4H-silicon carbide, substitutional zinc impurity at the silicon site, 4H polytype, charge -1, spin 1/2, on the hexagonal site of Si, about Cs symmetry, nucleus: C with 4 Si at 1.89 to 1.90 Å, 2.93 Å from the atom with the most spin, mean of 2 alike; DD-PBE0 on HSE06 geometries; ¹³C Fermi contact term a: 9.80 MHz; dipolar ¹³C hyperfine coupling constant T (A∥ = a_iso + 2T): 6.09 MHz; site spin magnetisation (Voronoi-cell integration): 0.054 electrons